First-principles data

| crystal | theory | remark | dimerisation energy (per dimer, negative if bound) [eV] |
|---|---|---|---|
| gaseous AlHF2 | RPBE//r2SCAN+rVV10 | only r2SCAN+rVV10 has a lab check's verdict | -1.52 |
| gaseous GaFCl2 | ωB97M-V//r2SCAN+rVV10 | only r2SCAN+rVV10 has a lab check's verdict | -1.68 |
| gaseous InF2(C2H5) | r2SCAN+rVV10 | - | -2.28 |